PET-OMat-S (machine-learned potential) predicts that orthorhombic Cu2HgSnSSe3 in #38 has an E_form of -0.24 eV atom⁻¹.